DFT results

SOGGA11 gives ZnGa$_{2}$SnN$_{4}$ in Pm a shear sound speed (polycrystalline) of 3.453 km s⁻¹ and a Θ$_{D}$ (elastic) of 496.4 K.

r2SCAN gives InCu$_{2}$Sb in P2$_{1}$/m a density ρ of 8.220 g/cc, a nearest-neighbor distance averaged over all atoms of 2.578 Å, a unit-cell edge length a of 5.073 Å, a unit-cell parameter b of 4.113 Å, a c lattice constant of 7.359 Å and an angle β between the conventional lattice vectors a and c of 106.9 degrees.

PET-OMat-S (machine-learned potential) predicts that FeAg$_{2}$CuO$_{4}$ in P2/m (remark: doubtful: it relaxed to a cell whose proportions differ from the given one's by over 8%; without LO-TO splitting) has a highest Γ-point phonon frequency of 565 cm-1.

PBEsol+SOC gives Pt$_{4}$NiCd in P4/mmm (remark: doubtful) a total magnetic moment per atom of 0.20 Bohr magnetons per atom.

MACE-MPA-0+D3(BJ) (machine-learned potential) predicts that ZrSe2O6 in P-3m1 (-1.5% biaxial strain in the (0001) plane) has a volume of 15.9 Å3/atom.

HSE06 gives aluminum nitride in F-43m (+4.5% shear deformation between [110] and [001]) a calculated bandgap of 4.35 eV. Experiment gives unstrained AlN (zincblende, F-43m) a band gap of 5.4 eV (0 K).

HSE06+D3(BJ) gives C6H4BCl3N2Se in C2/m a calculated minimum direct energy gap of 2.525 eV and a m$_{h}$* (harmonic average over directions) of 2.338 m₀.

r2SCAN predicts that LiZrCoSi in P-43m has a formation energy per atom of -0.40 eV per atom.